First-principles data

With HSE06+D3, we obtain for C₈H₆O₂ (P2₁/c) a mean O-site bond distance (CN = 2) of 1.361 Å.
With r2SCAN meta-GGA, we obtain for K₂AgAuO₂ (C2/m) a mean O-site bond distance (CN = 2) of 2.039 Å.